Simulation summary

Electrons in RbZn(HSeO3)2Cl (No. 13) was studied in r2SCAN + spin-orbit coupling, where its (PF/τ)_max (300 K) equals 4.1 ×10¹⁰ W/(m K² s), its (PF/τ)_max (600 K) equals 9.0 ×10¹⁰ W/(m K² s) and its (PF/τ)_max (900 K) equals 14 ×10¹⁰ W/(m K² s).
Holes in MgBeSi2As4 (No. 82) was studied in r2SCAN + spin-orbit coupling, where its (PF/τ)_max (300 K) equals 11 ×10¹⁰ W/(m K² s), its (PF/τ)_max (600 K) equals 41 ×10¹⁰ W/(m K² s) and its (PF/τ)_max (900 K) equals 72 ×10¹⁰ W/(m K² s).